First-principles data

Task: estimate the DFT (r2SCAN) result for KPuO2(CO3) in P63/mmc (at 300 K).
Answer: lattice thermal conductivity along the a axis within a single 100 nm grain 2.9 W/m·K, intragranular κ_lat along the b axis (grain size 100 nm) 2.9 W/m·K and phonon thermal conductivity in the c direction inside one 100 nm grain 1.1 W/m·K

Task: estimate the DFT (r2SCAN) result for Ba2CdB6O12 in R-3 (at 300 K).
Answer: phonon thermal conductivity in the c direction inside one 100 nm grain 1.5 W/m·K

Q: What does DFT (r2SCAN) give for Ca6Co(CN2)2N3 in P21212 (at 600 K)?
A: The lattice thermal conductivity along the a axis within a single 100 nm grain is 2.0 W/m·K, the intragranular κ_lat along the b axis (grain size 100 nm) is 1.2 W/m·K and the phonon thermal conductivity in the c direction inside one 100 nm grain is 2.7 W/m·K.

Q: What does r²SCAN+U give for KV(HPO3)2 in Cmc21 (at 300 K)?
A: The phonon thermal conductivity in the c direction inside one 100 nm grain is 0.58 W/m·K.

Q: What does DFT (r2SCAN) give for AgRu(SO4)2 in C2/m (at 300 K)?
A: The lattice thermal conductivity along the a axis within a single 100 nm grain is 1.5 W/m·K, the intragranular κ_lat along the b axis (grain size 100 nm) is 2.7 W/m·K and the phonon thermal conductivity in the c direction inside one 100 nm grain is 0.70 W/m·K.

Task: estimate the DFT (r2SCAN) result for calcite (CaCO3) (at 300 K).
Answer: lattice thermal conductivity along the a axis within a single 100 nm grain 3.2 W/m·K, intragranular κ_lat along the b axis (grain size 100 nm) 3.2 W/m·K and phonon thermal conductivity in the c direction inside one 100 nm grain 3.4 W/m·K

Task: estimate the DFT (r2SCAN) result for SrCaCr2O8 in I-4m2 (at 300 K).
Answer: lattice thermal conductivity along the a axis within a single 100 nm grain 2.2 W/m·K, intragranular κ_lat along the b axis (grain size 100 nm) 2.2 W/m·K and phonon thermal conductivity in the c direction inside one 100 nm grain 3.2 W/m·K

Q: What does DFT (r2SCAN) give for K2Mg(CO3)2 in R-3m (at 300 K)?
A: The lattice thermal conductivity along the a axis within a single 100 nm grain is 3.5 W/m·K, the intragranular κ_lat along the b axis (grain size 100 nm) is 3.5 W/m·K and the phonon thermal conductivity in the c direction inside one 100 nm grain is 2.0 W/m·K.